Computed values

Within r2SCAN, calcium diantimonide (space group P2₁/m) is found to have a ΔEf of -0.7 eV atom⁻¹.

Tl₄Ir₄Ba₃ (space group I4̄3m) was studied in r2SCAN, where its ΔEf equals -0.2 eV atom⁻¹.

FeK₂IO₆ (space group R3̄m) was studied in r2SCAN+U, where its ΔEf equals -1.3 eV atom⁻¹.

Within r2SCAN+D4, Pt₃V₂ (space group C2/m) is found to have a ΔEf of -0.6 eV atom⁻¹.

Pb2O(SO4) (space group C2/m) was studied in r2SCAN+rVV10, where its ΔEf equals -1.6 eV atom⁻¹. Experimentally, it has a formation enthalpy of -1182 kJ/mol (lanarkite, 298 K).

FeNaGe (space group P4/nmm) was studied in r2SCAN, where its ΔEf equals 0.0 eV atom⁻¹.

HgBiO₂I (space group Pbcn) was studied in r2SCAN+D4, where its ΔEf equals -0.8 eV atom⁻¹.

Within PBE, barium indium oxide (space group Ima2) is found to have a ΔEf of -2.0 eV atom⁻¹.